Computed values

| formula | symmetry | system | method | average electron effective mass [m_0] | experimental value |
|---|---|---|---|---|---|
| Al1 C4 N1 Si4 | Pmc2<sub>1</sub>, no. 26 | - | HSE06 with spin-orbit coupling where it matters, over all directions | 0.46 | - |
| As1 Ge1 Ir1 Pt1 S2 | Pc, no. 7 | carriers: electrons | HSE06 with spin-orbit coupling where it matters, over all directions | 0.49 | - |
| HgGaF5 | C2/c | carriers: electrons | HSE06 with spin-orbit coupling where it matters, over all directions | 0.48 | - |
| Sb2TeS2 | Pnma | carriers: electrons | HSE06 with spin-orbit coupling where it matters, over all directions | 0.49 | - |
| Cr1 S3 Y1 | Pnma, no. 62 | - | r2SCAN, over all directions | 0.54 | - |
| VIrGe | F-43m | - | HSE06 with spin-orbit coupling where it matters, over all directions | 0.60 | - |
| Al2 C5 N2 Si5 | R3m, no. 160 | - | HSE06 with spin-orbit coupling where it matters, over all directions | 0.38 | - |
| Pb1 Se1 | I4<sub>1</sub>/amd, no. 141 | carriers: electrons | HSE06 with spin-orbit coupling where it matters, over all directions | 0.23 | Pb1 Se1 (Fm-3m): electron mass = 0.3 m_e (density-of-states) |